Computed values

LDA run on Hg5Se4Te (space group R3m), +2.4% uniaxial strain along [0001] finished: volume = 29.6 Å³ per atom
r²SCAN run on rock-salt MgTe finished: shear modulus (Hill average) = 34.22 GPa, Young's modulus (Hill average) = 83.76 GPa, elastic constant C11 = 95.67 GPa, elastic constant C12 = 28.02 GPa, elastic constant C44 = 34.48 GPa, highest zone-centre vibration of the computed cell = 168.2 cm⁻¹
r²SCAN run on Ba2AlGa3O8 (space group P1) finished: static dielectric constant = 11.1
LDA run on Hg5S3Te2 (space group I-4m2) finished: bulk modulus = 56 GPa
PBEsol+DMFT run on Ni3Al (space group Fm-3m) finished: theoretical band gap = 0.00 eV [experimental value: Ni3Al (phase not stated): band gap 0 eV (metallic, no gap)]
PET-MAD-S 1.6 (machine-learned potential) run on GaAl3Sb4 (space group P3m1) finished: volume = 29.4 Å³ per atom
LDA run on zinc-blende BeTe finished: theoretical smallest direct gap = 3.572 eV [experimental value: smallest direct gap 4.1 eV (298 K)]
PBEsol run on LaYMn2Co2P4 (space group C222) finished: density of states within about 0.2 eV of the Fermi level = 0.457 states/eV per atom
SG4 run on PbSnSTe (space group C2/m) finished: formation energy = -0.38 eV per atom
HSE06 run on CsKLuInCl6 (space group R3), at the lattice parameters of CsKScInCl6 finished: theoretical band gap = 4.22 eV
optPBE-vdW run on Bi3SbSe3Te3 (space group R3m) finished: theoretical smallest direct gap = 0.345 eV
PBEsol run on BaPb2V6O18 (space group C2), +4.5% shear strain between [001] and [010] finished: lowest optical phonon at the zone centre (negative if imaginary) = 29.31 cm⁻¹